First-principles data

compound & space group & system & theory & remark & WF [eV] \\
\hline
Sc₅YP₆(0 1 0) surface & #12 & 16.9 Å thick & hybrid DFT (HSE06) & - & 4.4 \\
Sn₂Sc₆O(0001) surface & #164 & 10.2 Å thick & DFT-PBEsol & - & 3.8 \\
Hf3RhAu2Al3 & P-62m & (10-10) surface, 17.3 Å film & vdW-DF-cx & - & 3.3 \\
ZnCuSrGe₂(1 0 0) surface & #129 & 6.4 Å thick & HSE03 & - & 3.9 \\
SnCo₃Nb₂(101̄0) surface & #194 & 12.9 Å thick & r2SCAN+rVV10 & - & 4.3 \\
W₃Ti(1 1 0) surface & #225 & 8.9 Å thick & mBEEF & - & 4.8 \\
In₂Bi₂Sb₂Te₉ & - & cadmium on the bismuth site in a sheet, on 1 of 4 sublattice sites & DFT (r2SCAN) & doubtful & 5.3 \\
InSc₂N(101̄0) surface & #194 & 11.2 Å thick & hybrid DFT (HSE06) & - & 3.2 \\
NbZrSb(1 0 0) surface & #62 & 11.0 Å thick & hybrid DFT (HSE06) & - & 2.9 \\
Sn₂VS₆ & #148 & sheet, layer count 2 & DFT (r2SCAN) & - & 6.2 \\
SnFeLa₂O₆(112̄0) surface & #148 & 11.6 Å thick & DFT-PBEsol & not the ground state & 4.0 \\
AgCo(101̄0) surface & #164 & 9.3 Å thick & DFT-PBEsol & - & 4.8 \\
Ag₂Au₃(1 1 0) surface & #83 & 18.0 Å thick & DFT-PBEsol & - & 4.7 \\
Ni₅Pd₂Co₂ & - & (100) film, around 10 Å in thickness, indices relative to the ordered structure's axes & WC & - & 4.1 \\
Mo₆Ta₂Ti(112̄0) surface & #162 & 7.7 Å thick & DFT-PBEsol & - & 4.1 \\
Al₂Ti₆C(1 1 1) surface & #225 & 18.9 Å thick & BEEF-vdW & doubtful & 4.4 \\